Calculated properties

compound; system; functional; remark; result
surface reaction HN(CH3)2* → N(CH3)2* + H* on the Si-terminated IrSi(011) surface (axes b < a < c); -; harmonic transition-state theory on r2SCAN+rVV10//rev-vdW-DF2; the same calculation in rev-vdW-DF2 missed its lab check on barriers; "log10 of the rate constant of the forward reaction in s⁻¹ at 200 °C 6.2; log10 of the rate constant of the forward reaction in s⁻¹ at 300 °C 7.4; log10 of the rate constant of the forward reaction in s⁻¹ at 400 °C 8.3; 300 °C reverse rate constant per site at unit coverages, log10(k/s⁻¹) 6.7; log10 of the fraction of gas-phase collisions with the surface that lead to reaction at 300 °C 0.0"
reaction Cu(CH3N(CH3)CH2C(CH3)O)(dmap)* → Cu(dmap)* + CH3N(CH3)CH2C(CH3)O* on Cu(111); dmap: 1-dimethylamino-2-propoxide; harmonic transition-state theory on optB88-vdW//rev-vdW-DF2; "the same calculation in rev-vdW-DF2 missed its lab check on barriers; no saddle was found on the path"; "log10 of the rate constant of the forward reaction in s⁻¹ at 200 °C 11.2; log10 of the rate constant of the forward reaction in s⁻¹ at 300 °C 11.6; log10 of the rate constant of the forward reaction in s⁻¹ at 400 °C 11.9; 300 °C reverse rate constant per site at unit coverages, log10(k/s⁻¹) 13.1"